DFT results

1. isolated HCl molecule on unsupported graphene with a V6 pore (one hexagon removed) lined by 6 N atoms in place of C, physically adsorbed: r²SCAN+rVV10 Cl-H bond length in the molecule 1.294 Å, largest sheet-atom displacement 0.02 Å, net magnetic moment 0.00 Bohr magnetons